Relaxed structures from a DFT study of Ir on Si's site at the 90° Shockley partial in Si (Fd-3m)

They can include metastable forms and reference structures, such as a clean host or a free molecule. Learned potentials proposed many of the starting structures, and made any amorphous part.

The defect in the dipole's cell (IrSi575, charge +1), relaxed in r2SCAN:
576
Lattice="18.8602 -18.9094 0.0129 21.0645 18.9094 -0.0214 0 0 15.3992" pbc="T T T"
Si 19.64 -16.15 0.016
Si 21.828 -15.348 0.018
Si 15.068 -12.999 0.012
Si 21.736 -12.991 0.013
Si 17.29 -12.204 0.015
Si 23.921 -12.163 0.013
Si 10.549 -9.865 0.015
Si 17.26 -9.838 0.011
Si 23.895 -9.822 0.008
Si 19.485 -9.053 0.011
Si 19.516 -6.692 0.01
Si 26.119 -6.704 0.001
Si 8.26 -5.884 0.009
Si 15.069 -5.897 0.004
Si 21.745 -5.903 0.008
Si 28.332 -5.943 0.031
Si 34.783 -3.654 -0.003
Si 28.39 -3.606 -0.002
Si 15.168 -3.53 0.004
Si 21.851 -3.544 0.009
Si 3.678 -2.757 0.019
Si 17.442 -2.755 0.005
Si 24.087 -2.752 0.002
Si 17.738 -0.406 0.013
Si 1.082 0.397 0.028
Si 19.977 0.399 -0.005
Si 20.258 2.749 0.006
Si 34.01 2.701 0.007
Si 7.339 2.79 0.002
Si 13.743 2.896 0.017
Si 29.326 3.436 0.047
Si 22.508 3.545 0.006
Si 36.223 3.544 0.001
Si 15.952 3.607 0.008
Si 29.36 5.832 0.021
Si 16.014 5.943 0.011
Si 22.616 5.903 0.004
Si 31.608 6.643 -0.003
Si 18.226 6.71 0.004
Si 24.86 6.679 0.006
Si 24.893 9.046 0.003
Si 11.639 9.064 -0.006
Si 18.249 9.056 0.008
Si 13.841 9.828 0.022
Si 20.457 9.849 -0.001
Si 27.128 9.828 0.013
Si 20.424 12.204 -0.003
Si 27.104 12.203 0.001
Si 16.029 12.929 -0.008
Si 22.632 12.994 -0.006
Si 22.534 15.353 -0.009
Si 3.348 -0.398 0.08
Si 7.629 0.428 0.072
Si 13.831 12.175 0.072
Si 30.604 -2.854 0.162
Si 13.349 0.613 0.263
Si 31.145 -0.598 0.664
Si 11.135 0.617 1.255
Si 33.345 -0.605 1.664
Si 11.72 -3.425 1.806
Si 10.578 2.869 1.76
Si 16.323 -16.148 1.939
Si 18.524 -15.345 1.942
Si 18.422 -12.988 1.937
Si 25.023 -12.96 1.923
Si 13.896 -12.256 1.936
Si 20.629 -12.198 1.936
Si 13.892 -9.863 1.928
Si 20.596 -9.842 1.932
Si 27.184 -9.821 1.909
Si 16.132 -9.063 1.938
Si 29.402 -9.098 1.931
Si 9.431 -9.042 1.941
Si 22.804 -9.043 1.934
Si 29.398 -6.779 1.939
Si 16.166 -6.687 1.94
Si 22.832 -6.692 1.931
Si 9.435 -6.637 1.93
Si 18.412 -5.907 1.937
Si 25.048 -5.911 1.926
Si 11.687 -5.825 1.869
Si 25.153 -3.56 1.919
Si 4.833 -3.536 1.948
Si 18.518 -3.543 1.941
Si 33.75 -2.894 1.94
Si 20.77 -2.751 1.93
Si 27.379 -2.783 1.949
Si 14.058 -2.701 1.908
Si 21.045 -0.399 1.914
Si 27.612 -0.426 1.883
Si 23.316 0.392 1.865
Si 37.708 0.401 1.912
Si 23.618 2.741 1.918
Si 4.075 2.761 1.933
Si 16.966 2.757 1.937
Si 32.733 3.385 1.927
Si 19.192 3.547 1.934
Si 25.911 3.492 1.915
Si 6.226 3.607 1.905
Si 12.712 3.731 1.922
Si 32.72 5.801 1.918
Si 19.297 5.902 1.93
Si 25.986 5.869 1.92
Si 12.733 6.039 1.932
Si 14.946 6.744 1.934
Si 21.521 6.698 1.928
Si 8.341 6.767 1.863
Si 28.267 9.03 1.937
Si 14.952 9.075 1.948
Si 21.556 9.057 1.927
Si 17.153 9.845 1.932
Si 23.781 9.846 1.925
Si 17.121 12.186 1.935
Si 23.756 12.211 1.923
Si 19.31 12.988 1.922
Si 25.98 13.007 1.926
Si 19.197 15.336 1.909
Si 21.386 16.143 1.909
Si 21.079 18.502 1.924
Si 31.588 -6.013 2.031
Si 7.057 -2.706 1.956
Si 14.53 -0.372 2.01
Si 4.479 0.414 2
Si 16.747 0.402 1.961
Si 30.386 2.648 2.027
Si 28.248 6.63 1.959
Si 31.583 -3.691 2.107
Si 6.792 -0.34 2.107
Si 29.803 0.342 2.325
Si 11.233 -0.341 3.462
Si 34.253 0.339 3.68
Si 9.468 3.684 3.696
Si 26.086 -9.071 3.841
Si 12.776 -9.033 3.845
Si 12.792 -6.632 3.824
Si 21.856 -3.55 3.847
Si 24.086 -2.758 3.843
Si 10.658 -2.648 3.753
Si 24.293 -0.404 3.824
Si 36.565 -0.418 3.783
Si 1.103 0.404 3.844
Si 26.51 0.369 3.776
Si 33.985 2.704 3.826
Si 13.685 2.783 3.828
Si 22.522 3.542 3.845
Si 36.21 3.532 3.833
Si 22.627 5.905 3.848
Si 9.449 6.008 3.765
Si 24.874 6.684 3.843
Si 24.91 9.06 3.845
Si 20.414 12.194 3.848
Si 27.147 12.252 3.847
Si 22.621 12.985 3.845
Si 22.512 15.34 3.836
Si 18.107 16.145 3.838
Si 19.646 -16.146 3.867
Si 21.832 -15.342 3.869
Si 15.064 -13.011 3.856
Si 21.733 -12.992 3.862
Si 17.288 -12.214 3.859
Si 23.925 -12.195 3.858
Si 10.547 -9.871 3.861
Si 23.887 -9.852 3.855
Si 17.262 -9.849 3.857
Si 19.487 -9.06 3.857
Si 19.52 -6.7 3.855
Si 26.088 -6.744 3.851
Si 28.303 -6.043 3.857
Si 15.054 -5.87 3.863
Si 21.744 -5.905 3.855
Si 8.323 -5.804 3.863
Si 28.331 -3.737 3.862
Si 34.818 -3.616 3.888
Si 15.128 -3.493 3.869
Si 8.309 -3.389 3.854
Si 3.65 -2.767 3.861
Si 17.422 -2.742 3.867
Si 3.334 -0.406 3.869
Si 17.723 -0.392 3.922
Si 13.431 0.426 3.901
Si 19.995 0.397 3.873
Si 20.271 2.749 3.855
Si 26.983 2.698 3.874
Si 7.294 2.893 3.857
Si 15.9 3.556 3.857
Si 29.356 5.821 3.912
Si 15.991 5.909 3.859
Si 31.607 6.633 3.852
Si 18.207 6.688 3.854
Si 11.641 6.772 3.854
Si 18.237 9.037 3.853
Si 11.637 9.091 3.862
Si 13.854 9.815 3.882
Si 20.444 9.838 3.851
Si 27.15 9.859 3.854
Si 13.841 12.136 3.916
Si 16.018 12.953 3.866
Si 30.458 -2.87 4.04
Si 29.32 3.42 3.977
Si 7.703 0.602 4.123
Si 29.906 -0.617 4.532
Si 9.907 0.608 5.124
Si 27.692 -0.613 5.523
Si 10.445 2.852 5.629
Si 11.709 -3.434 5.739
Si 33.413 -0.43 5.713
Si 37.698 0.396 5.702
Si 8.355 6.748 5.715
Si 21.103 18.51 5.741
Si 16.3 -16.155 5.783
Si 18.508 -15.356 5.79
Si 18.412 -12.997 5.788
Si 25.021 -12.945 5.796
Si 13.94 -12.207 5.781
Si 20.621 -12.208 5.788
Si 20.585 -9.852 5.785
Si 13.915 -9.831 5.768
Si 27.191 -9.829 5.761
Si 22.793 -9.06 5.78
Si 29.397 -9.067 5.796
Si 9.43 -9.048 5.788
Si 16.15 -9.048 5.78
Si 16.18 -6.681 5.777
Si 22.813 -6.714 5.781
Si 29.394 -6.745 5.804
Si 9.434 -6.647 5.785
Si 31.598 -6.004 5.847
Si 18.425 -5.905 5.779
Si 25.023 -5.944 5.775
Si 11.681 -5.832 5.762
Si 4.814 -3.552 5.779
Si 25.089 -3.609 5.779
Si 18.536 -3.547 5.778
Si 27.298 -2.895 5.766
Si 20.789 -2.751 5.777
Si 33.702 -2.792 5.787
Si 7.024 -2.709 5.77
Si 14.017 -2.695 5.817
Si 21.065 -0.401 5.791
Si 4.318 0.408 5.821
Si 16.588 0.41 5.846
Si 23.302 0.404 5.772
Si 4.078 2.772 5.782
Si 16.952 2.754 5.785
Si 23.599 2.754 5.78
Si 19.188 3.539 5.777
Si 25.872 3.528 5.778
Si 32.857 3.508 5.784
Si 6.235 3.629 5.801
Si 12.658 3.584 5.755
Si 12.703 5.928 5.764
Si 19.294 5.898 5.778
Si 25.972 5.894 5.778
Si 32.783 5.881 5.773
Si 14.914 6.694 5.786
Si 21.521 6.689 5.773
Si 28.229 6.661 5.808
Si 14.938 9.033 5.802
Si 21.554 9.05 5.773
Si 28.259 9.048 5.786
Si 17.144 9.815 5.779
Si 23.78 9.834 5.771
Si 17.122 12.156 5.775
Si 23.751 12.199 5.767
Si 19.306 12.986 5.771
Si 25.972 12.993 5.769
Si 19.216 15.342 5.764
Si 21.403 16.146 5.765
Si 31.583 -3.685 5.907
Si 6.526 -0.374 5.883
Si 14.266 -0.333 5.947
Si 30.633 2.681 5.887
Si 31.23 0.374 6.172
Si 9.814 -0.372 7.31
Si 26.774 0.335 7.538
Si 10.407 -2.681 7.596
Si 24.452 -0.409 7.641
Si 34.521 0.373 7.596
Si 9.464 3.676 7.588
Si 9.44 5.998 7.642
Si 19.64 -16.149 7.716
Si 21.828 -15.347 7.718
Si 15.071 -12.996 7.712
Si 21.737 -12.99 7.713
Si 17.293 -12.202 7.714
Si 23.922 -12.162 7.712
Si 10.549 -9.865 7.715
Si 17.261 -9.837 7.711
Si 23.896 -9.82 7.708
Si 12.785 -9.054 7.695
Si 19.487 -9.052 7.71
Si 26.103 -9.039 7.686
Si 12.814 -6.668 7.674
Si 19.517 -6.691 7.71
Si 26.122 -6.7 7.7
Si 8.26 -5.883 7.709
Si 15.069 -5.897 7.704
Si 21.745 -5.901 7.707
Si 28.334 -5.934 7.721
Si 28.384 -3.59 7.729
Si 34.811 -3.635 7.682
Si 8.183 -3.51 7.697
Si 15.168 -3.53 7.702
Si 21.855 -3.543 7.71
Si 3.677 -2.757 7.72
Si 17.443 -2.755 7.702
Si 24.092 -2.751 7.702
Si 17.739 -0.405 7.712
Si 36.728 -0.411 7.66
Si 1.082 0.397 7.728
Si 19.978 0.398 7.695
Si 20.259 2.748 7.706
Si 27.022 2.695 7.665
Si 34.017 2.707 7.711
Si 7.339 2.791 7.701
Si 13.744 2.896 7.717
Si 29.331 3.428 7.747
Si 22.508 3.545 7.704
Si 36.226 3.549 7.701
Si 15.952 3.608 7.71
Si 29.363 5.828 7.722
Si 16.014 5.945 7.713
Si 22.616 5.904 7.703
Si 31.609 6.643 7.697
Si 11.645 6.739 7.684
Si 18.225 6.71 7.705
Si 24.861 6.679 7.705
Si 24.892 9.046 7.702
Si 11.642 9.061 7.691
Si 18.249 9.055 7.706
Si 13.847 9.822 7.727
Si 20.456 9.849 7.699
Si 27.128 9.828 7.712
Si 20.423 12.204 7.695
Si 27.104 12.204 7.7
Si 16.02 12.941 7.692
Si 22.631 12.995 7.694
Si 22.532 15.353 7.693
Si 18.106 16.135 7.687
Si 3.348 -0.398 7.78
Si 7.629 0.428 7.771
Si 13.829 12.153 7.755
Si 30.592 -2.851 7.865
Si 13.349 0.613 7.963
Si 31.136 -0.609 8.357
Si 11.135 0.618 8.955
Si 33.34 -0.602 9.352
Si 11.719 -3.425 9.505
Si 10.578 2.869 9.461
Si 16.324 -16.146 9.639
Si 18.525 -15.344 9.642
Si 18.422 -12.988 9.637
Si 25.022 -12.96 9.623
Si 13.896 -12.257 9.635
Si 20.63 -12.197 9.636
Si 13.892 -9.864 9.628
Si 20.596 -9.841 9.632
Si 27.183 -9.821 9.607
Si 16.131 -9.063 9.637
Si 29.401 -9.098 9.625
Si 9.431 -9.041 9.641
Si 22.805 -9.042 9.634
Si 29.395 -6.78 9.63
Si 16.165 -6.687 9.64
Si 22.83 -6.692 9.632
Si 9.435 -6.637 9.629
Si 18.412 -5.907 9.636
Si 25.045 -5.909 9.624
Si 11.687 -5.825 9.568
Si 25.141 -3.559 9.634
Si 4.832 -3.535 9.648
Si 18.516 -3.543 9.639
Si 33.747 -2.891 9.624
Si 20.768 -2.751 9.629
Si 14.057 -2.701 9.607
Si 21.045 -0.399 9.614
Si 27.608 -0.425 9.584
Si 23.317 0.392 9.564
Si 37.71 0.403 9.611
Si 23.618 2.742 9.617
Si 4.075 2.761 9.633
Si 16.966 2.756 9.637
Si 32.732 3.383 9.628
Si 19.192 3.546 9.633
Si 25.911 3.492 9.613
Si 6.226 3.608 9.605
Si 12.712 3.731 9.622
Si 32.72 5.8 9.619
Si 19.297 5.901 9.63
Si 25.986 5.869 9.619
Si 12.734 6.039 9.632
Si 14.947 6.744 9.64
Si 21.52 6.698 9.627
Si 8.34 6.766 9.562
Si 28.266 9.031 9.635
Si 21.556 9.057 9.626
Si 17.154 9.846 9.631
Si 23.781 9.846 9.624
Si 17.121 12.187 9.626
Si 23.756 12.211 9.622
Si 19.311 12.987 9.622
Si 25.98 13.008 9.625
Si 19.204 15.336 9.613
Si 21.391 16.144 9.618
Si 21.081 18.503 9.624
Si 31.587 -6.019 9.715
Si 27.36 -2.778 9.651
Si 7.056 -2.706 9.656
Si 14.529 -0.373 9.709
Si 4.479 0.414 9.699
Si 16.747 0.402 9.661
Si 30.386 2.641 9.734
Si 28.248 6.632 9.657
Si 14.953 9.075 9.65
Si 31.586 -3.702 9.795
Si 6.792 -0.339 9.807
Si 29.808 0.326 10.023
Si 11.233 -0.342 11.162
Si 34.25 0.33 11.37
Si 9.468 3.684 11.396
Si 26.088 -9.071 11.539
Si 12.776 -9.033 11.545
Si 26.086 -6.744 11.548
Si 12.792 -6.633 11.524
Si 28.303 -6.043 11.549
Si 24.069 -2.757 11.548
Si 10.659 -2.649 11.453
Si 24.293 -0.404 11.525
Si 36.565 -0.416 11.481
Si 1.104 0.405 11.543
Si 26.512 0.371 11.477
Si 33.983 2.701 11.527
Si 13.685 2.783 11.528
Si 22.521 3.542 11.544
Si 36.209 3.529 11.533
Si 22.627 5.905 11.547
Si 9.449 6.01 11.465
Si 24.874 6.684 11.542
Si 24.91 9.06 11.544
Si 20.416 12.193 11.547
Si 27.147 12.252 11.546
Si 22.622 12.985 11.545
Si 22.516 15.341 11.54
Si 18.104 16.149 11.542
Si 19.647 -16.146 11.567
Si 21.833 -15.341 11.569
Si 15.062 -13.013 11.556
Si 21.733 -12.991 11.562
Si 17.286 -12.215 11.559
Si 23.926 -12.194 11.557
Si 10.547 -9.871 11.561
Si 17.26 -9.85 11.557
Si 23.888 -9.851 11.556
Si 19.485 -9.061 11.556
Si 19.517 -6.701 11.555
Si 15.053 -5.871 11.562
Si 21.742 -5.905 11.555
Si 8.323 -5.804 11.563
Si 28.326 -3.737 11.57
Si 21.844 -3.55 11.55
Si 34.809 -3.623 11.568
Si 15.127 -3.493 11.568
Si 8.31 -3.389 11.553
Si 3.653 -2.767 11.564
Si 17.421 -2.742 11.566
Si 3.335 -0.406 11.569
Si 17.722 -0.392 11.621
Si 13.43 0.425 11.601
Si 19.994 0.397 11.572
Si 20.271 2.748 11.555
Si 26.981 2.701 11.575
Si 7.294 2.893 11.556
Si 15.901 3.555 11.558
Si 29.354 5.825 11.611
Si 15.992 5.908 11.561
Si 31.606 6.634 11.551
Si 18.208 6.687 11.553
Si 11.642 6.773 11.553
Si 18.239 9.037 11.551
Si 11.635 9.095 11.558
Si 13.85 9.82 11.589
Si 20.446 9.837 11.551
Si 27.15 9.86 11.553
Si 13.843 12.155 11.604
Si 16.025 12.95 11.565
Si 30.478 -2.885 11.749
Si 29.317 3.426 11.673
Si 7.703 0.603 11.823
Si 29.906 -0.622 12.251
Si 9.907 0.607 12.824
Si 27.686 -0.615 13.23
Si 10.445 2.852 13.328
Si 11.709 -3.435 13.439
Si 33.396 -0.428 13.404
Si 37.698 0.395 13.4
Si 8.359 6.752 13.415
Si 21.103 18.511 13.44
Si 16.298 -16.155 13.483
Si 18.507 -15.357 13.49
Si 18.41 -12.998 13.488
Si 25.024 -12.941 13.496
Si 13.938 -12.21 13.481
Si 20.619 -12.209 13.487
Si 20.583 -9.853 13.485
Si 13.913 -9.833 13.468
Si 27.193 -9.821 13.46
Si 22.792 -9.062 13.48
Si 29.406 -9.063 13.494
Si 9.429 -9.049 13.487
Si 16.149 -9.05 13.479
Si 16.179 -6.682 13.477
Si 22.811 -6.717 13.481
Si 29.386 -6.728 13.502
Si 9.434 -6.647 13.485
Si 31.598 -5.976 13.549
Si 18.423 -5.906 13.479
Si 25.023 -5.948 13.475
Si 11.681 -5.833 13.462
Si 4.817 -3.552 13.479
Si 25.078 -3.613 13.476
Si 18.531 -3.547 13.479
Si 27.284 -2.895 13.462
Si 20.781 -2.751 13.479
Si 33.677 -2.805 13.48
Si 7.027 -2.709 13.47
Si 14.018 -2.696 13.517
Si 21.062 -0.401 13.49
Si 4.318 0.409 13.521
Si 16.588 0.408 13.545
Si 23.3 0.405 13.472
Si 4.08 2.774 13.482
Si 16.953 2.751 13.485
Si 23.597 2.754 13.48
Si 19.188 3.539 13.477
Si 25.87 3.529 13.479
Si 32.853 3.505 13.482
Si 6.237 3.632 13.5
Si 12.658 3.584 13.455
Si 12.702 5.93 13.463
Si 19.295 5.898 13.477
Si 25.97 5.895 13.478
Si 32.781 5.88 13.472
Si 14.914 6.697 13.486
Si 21.522 6.689 13.473
Si 28.227 6.664 13.507
Si 14.938 9.039 13.503
Si 21.556 9.049 13.473
Si 28.258 9.049 13.485
Si 17.147 9.813 13.478
Si 23.781 9.834 13.471
Si 17.127 12.154 13.473
Si 23.752 12.198 13.467
Si 19.309 12.985 13.47
Si 25.973 12.993 13.469
Si 19.211 15.341 13.464
Si 21.4 16.147 13.466
Ir 31.574 -3.67 13.611
Si 6.526 -0.374 13.583
Si 14.265 -0.334 13.647
Si 30.622 2.687 13.585
Si 31.225 0.385 13.878
Si 9.814 -0.373 15.009
Si 26.77 0.335 15.242
Si 10.408 -2.682 15.296
Si 24.448 -0.409 15.34
Si 34.516 0.36 15.295
Si 9.464 3.676 15.287
Si 9.44 5.999 15.342
Si 12.784 -9.054 15.395
Si 26.103 -9.042 15.387
Si 12.814 -6.668 15.373
Si 8.185 -3.511 15.397
Si 36.726 -0.411 15.357
Si 27.02 2.696 15.366
Si 11.644 6.74 15.383
Si 18.088 16.135 15.376
